Calculated properties

Ni₄CuAuAl₁₀ in C2
functional: LDA
density of states within about 0.4 eV of the Fermi energy: 0.314 states/eV per atom

CsCl-type RhIn in Pm-3m
functional: WC
density of states within about 0.4 eV of the Fermi energy: 0.514 states/eV per atom

La₅As₄S in Fmmm
functional: PBEsol
density of states within about 0.4 eV of the Fermi energy: 0.251 states/eV per atom

MgZrSc₅Sn in Amm2
functional: PBEsol
density of states within about 0.4 eV of the Fermi energy: 1.358 states/eV per atom
G_Hill: 37.97 GPa
Hill Young's modulus EH: 95.85 GPa
max. Γ phonon freq. (computed cell): 251.1 cm-1
alloy formation enthalpy from the P-6m2 parent compounds MgZr₆Sn and MgSc₆Sn: 13.88 meV per atom
Voigt-Reuss-Hill Poisson ratio ν_VRH: 0.262